formula; symmetry; case; experiment; theory; theoretical widest gap near the Fermi level [eV]; theoretical gap between filled and empty levels [eV]
rock-salt CsF; Fm-3m; neutral Cs vacancy, 32-atom cell; undoped CsF (NaCl structure, Fm-3m): band gap = 9.8 eV; GGA-PBE; 5.415; 0.000